{"formula": "Sr₄MgIn₃", "sg": "R3̄m", "xc": "HSE06", "formation energy per atom [eV per atom]": -0.37}
{"formula": "α-MgAgSb", "xc": "r2SCAN", "formation energy per atom [eV per atom]": -0.26}